Simulation summary

When a silver adatom on ruthenium (10-10) is calculated with DFT-PBEsol (remark: the same calculation in r2SCAN+rVV10 missed its lab check on barriers), the minimum activation energy for surface diffusion by hopping is 0.165 eV and the activation energy for adatom hopping in the second easiest direction is 0.665 eV.
We ran DFT-PBEsol on a single C adatom on clean InP(110) (remark: the same calculation in r2SCAN+rVV10 missed its lab check on barriers; the adatom is metastable, as it's lower once it enters or rearranges the surface; it may sink or react before it hops) and found that its minimum activation energy for surface diffusion by hopping is 1.368 eV.
When a single Co adatom on Si(100)-(2×1), with one Cl on each dimer atom is calculated with HSE06//r²SCAN+rVV10 (remark: the same calculation in r2SCAN+rVV10 missed its lab check on barriers; it lies within the top layers, so is no ordinary adatom; the saddle lies beneath the surface; functionals disagree on its spin), the minimum activation energy for surface diffusion by hopping is 0.760 eV.
When a single W adatom on the Ta(110) surface whose outermost layer is one-quarter Pd is calculated with DFT-PBEsol (remark: not checked against measurements; the added element's arrangement is assumed), the minimum activation energy for surface diffusion by hopping is 1.337 eV and the activation energy for adatom exchange with a surface atom is 0.993 eV.